DFT results

an MFM capacitor at V = 0 (film: Pca21 ZrO2 (001), both electrodes: TaC (111) with C termination) (8 cation planes thick, rock-salt TaC strained to fit the film, abrupt single-domain model, polarization counted from cubic fluorite, at the interface that the polarization points away from) was studied in r²SCAN+rVV10 (remark: not checked against measurements; an electrode reconstructed), where its out-of-plane separation Δz between the film's outermost cations and the electrode's terminating plane equals 2.18 Å, its corrugation of the electrode plane nearest the film equals 0.41 Å, its net Bader charge on the half of the electrode adjacent to the interface equals 2.35 e/nm², its mean Bader charge q_Bader of the film's outermost O equals -1.28 e and its Δz_max of the film's O beyond its outermost cations equals 2.15 Å.
cubic Laves phase LaOs2 (r2SCAN structure) was studied in LAK, where its average carrier speed at the Fermi level equals 4.05 ×10⁵ m/s.
Within r²SCAN ΔSCF on r²SCAN+rVV10 geometries, an Al atom (bonded to 2 C and Cl, and to N of the surface) of intact adsorbed AlMe2Cl on pristine AlN(10-10) (coverage 1.08 per nm²) (remark: not checked against measurements; at best metastable, as a reacted form is lower) is found to have an Al 2p3/2 core-electron binding energy shift (ΔCEBE) relative to Al attached to 2 C and Cl in an isolated (CH3)2AlCl molecule of -0.92 eV, an initial-state part of the Al 2p3/2 shift (relative to Al bonded to 2 C and Cl in gaseous AlMe2Cl) of 0.65 eV and a final-state (screening) part of the Al 2p3/2 shift (relative to Al bonded to 2 C and Cl in gaseous AlMe2Cl) of -1.57 eV.
Within optB88-vdW//rev-vdW-DF2, CN adsorbed on O-precovered Ru(0001) with 9.8 O atoms per nm² (1.02 nm² cell) (remark: the same calculation in rev-vdW-DF2 missed its lab check on clean surfaces) is found to have a formation energy referenced to gas-phase CH4, NH3 and H2 of 2.77 eV and a ΔE_ads relative to the clean surface (positive = weaker adsorption) of 1.09 eV.
The Mg_Al-H_i complex in sapphire (Al2O3) (charge -1, spin 1/2, about C3 symmetry, nucleus: O with 3 Al at 1.82 to 1.91 Å and 1 Mg at 1.99 Å, 2.1 Å from the atom with the most spin, mean of 3 alike) was studied in DD-PBE0 on HSE06 geometries (remark: this charge is never the stable one; the sign means little, as η is near 1), where its nuclear quadrupole coupling constant of ¹⁷O equals 2.22 MHz.
Within r²SCAN+rVV10, scandium-doped HfO2, monoclinic P21/c polymorph, 12.5% cation-site substitution, 3.12% of O sites vacant as compensation (stress-free, one quasi-random Hf28Sc4O62 cell) is found to have a ρ of 9.341 g/cm3 and an effective polar optical phonon frequency of 348 1/cm.
The point defect Li_Hf in monoclinic HfO2 (charge -2, spin 1/2, about C1 symmetry, nucleus: O with 1 Li at 1.93 Å and 2 Hf at 1.95 to 2.02 Å, 2.81 Å from the atom with the most spin) was studied in r²SCAN on HSE06 geometries (remark: this charge is never the stable one; in a test radical the isotropic part was over 25% off the all-electron value), where its ¹⁷O isotropic hyperfine coupling constant equals -7.48 MHz and its anisotropic part b of the ¹⁷O hyperfine interaction (A∥ = a_iso + 2b) equals -4.94 MHz.
Within RPBE, an O vacancy near the interface of amorphous HfO2 on amorphous InGaZnO4 (0.5 Å into the amorphous InGaZnO4 from interface 2, total charge 0, reaction: the O vacancy + H2 → 2 H on its cations) (remark: one path at one site in one model; the H2 is bound to the site; not checked against measurements) is found to have an energy at the top of the minimum-energy path relative to the unreacted neutral site and isolated H2 of 1.76 eV and a final-state energy relative to the isolated neutral site and gas-phase H2 of 1.36 eV.
Within r²SCAN+rVV10, a C atom (bonded to 3 F, and to Ir of the surface) of intact adsorbed CF3 on clean Ir(111) surface (coverage 0.98 per nm²) is found to have a bonded C–F distance of 1.36 Å, a bond length between adsorbate C and surface Ir of 2.06 Å and a height h above the top non-H atom of the adsorbate-free slab of 2.2 Å.
Within rev-vdW-DF2, the decomposition of chemisorbed or physisorbed ScBr3 to surface-bound ScBr2 and Br on Al/Sc-terminated Al3Sc(111) is found to have a TS Sc···Br distance (bond cleavage) of 4.55 Å, a magnitude of the TS imaginary frequency with the slab atoms held fixed of 34 1/cm, a q_ads(TS), net Bader charge of -0.60 e and an E_ZPE(TS) − E_ZPE(IS) of -0.01 eV.
The P_Si-Va_Si complex in 4H-SiC (4H polytype, charge 0, spin 3/2, on the hexagonal site of Si and the quasi-cubic site of Si, about Cs symmetry) was studied in hybrid DFT (HSE06) (remark: such values missed their lab check; not corrected for spin contamination; values under 150 MHz may be the supercell's), where its DSS equals 555 MHz and its magnitude of the spin-spin contribution to the fine-structure parameter E equals 11 MHz.
Within hybrid DFT (HSE06), the Na_Mg-Va_Mg complex in MgO in Fm-3m (in its lowest form at each charge) (remark: the supercell may bias an open shell's anisotropy; not checked against measurements) is found to have an ε(0/-1) − E_VBM at ΔV/V = -1.5% (hydrostatic) of 0.666 eV, an ε(0/-1) − E_VBM at ΔV/V = +1.5% (hydrostatic) of 0.651 eV, a defect level (0/-1) above Ev with -2% biaxial strain in the (001) plane, in the energetically preferred orientation of 0.618 eV, a defect level (0/-1) above Ev with +2% biaxial strain in the (001) plane, in the energetically preferred orientation of 0.632 eV, a (0/-1) charge transition level above the VBM at -1% strain under uniaxial stress along [110], most favorable defect orientation of 0.632 eV and a (0/-1) charge transition level above the VBM at +1% strain under uniaxial stress along [110], most favorable defect orientation of 0.610 eV.
Within HSE06-D3(BJ)//r²SCAN+rVV10, the reaction Cl* + H* → HCl(g) (recombinative desorption) at the two atoms of one dimer (Ge-Cl and Ge-H) on otherwise clean Si(001)-2×1, with its top two layers of Ge (2.36 nm² cell) (remark: not checked against measurements) is found to have a reaction energy with products at infinite separation of 1.87 eV, a reaction energy, final state = products on the surface before desorption of 1.53 eV and an E_des of the gaseous product of 0.34 eV.
Within HSE06 on r²SCAN geometries, an In atom (bonded to 5 O; 3.50 Å from the defect) at interstitial H (charge +1; as a hydroxyl; nearest metals Zn at 2.4 Å, In at 2.6 Å, Zn at 2.6 Å, Zn at 2.8 Å and In at 2.9 Å) in low-density a-InGaZnO4 model with ρ = 5.24 g·cm⁻³ (remark: such values missed their lab check, which had only other elements; a learned potential made the glass; the sign means little, as η is near 1) is found to have a ¹¹⁵In C_Q of -227 MHz.
wurtzite AlN with Mg on 16.7% of the cation sites and Ta on 8.33% of the cation sites (stress-free, one quasi-random Al36Mg8Ta4N48 cell, lowest unconstrained path found for polarization reversal in 48 formula units) was studied in r²SCAN+rVV10 (remark: not checked against measurements), where its energy barrier to polarisation reversal, ΔEb equals 81.0 meV per formula unit.
A Ga atom (bonded to 5 O; to 4 O without the defect; 3.42 Å from the defect) at an O vacancy (charge 0; the missing O was bonded to 3 Ga; nearest metals Ga at 1.2 Å, Ga at 1.9 Å, Ga at 2.5 Å, Ga at 3.3 Å and Ga at 3.4 Å) in amorphous Ga2O3 was studied in HSE06 on r²SCAN geometries (remark: such values missed their lab check; a learned potential made the glass; includes a lasting rearrangement of the glass), where its C_Q(⁷¹Ga) equals -26.1 MHz.